[r2SCAN+D4] Bi2Sb2SeTe5 (Pm), sheet, 2 layers: calculated min. direct gap = 0.630 eV
[HSE06] Sc2InN3 (Immm): calculated min. direct gap = 2.885 eV
[HSE06@PBE] RbLiO (P63/mmc), (11-20) surface, 6.8 Å film: calculated min. direct gap = 2.254 eV
[PBE0@PBE] CdHgS2(11-20) surface (No. 160), 6.3 Å film: calculated min. direct gap = 2.813 eV